[r2SCAN+rVV10] Ba2Bi3TaO12 in P-31m, No. 162: net moment = 0.00 μB/atom
[r2SCAN+rVV10] CsPa3O2N4 in P21/c, No. 14: bulk modulus = 133 GPa